DFT results

Formula & Symmetry & System & Method & Remark & Energy of formation [eV] \\
\hline
In3AsSb2 & Cm & neutral As-on-Sb antisite (next to 5 In and 1 Sb), pure-element reservoirs, 24-atom supercell & HSE06 & doubtful: it includes the strain energy of another functional's geometry & -0.10 \\
Ge2TeS2 & Cc & neutral S-on-Te antisite, 30-atom cell, from the pure elements & AM05 & doubtful: it includes the strain energy of another functional's geometry & -0.38 \\
YWO4 & Cmmm & neutral W-on-Y antisite, pure-element reservoirs, 24-atom supercell & MS-PBEl & doubtful: it includes the strain energy of another functional's geometry & 6.21 \\
Mg2CoWO6 & R3 & neutral O-site vacancy (site 1 of 2), pure-element reservoirs, 40-atom supercell & HSE06 & doubtful & 5.96 \\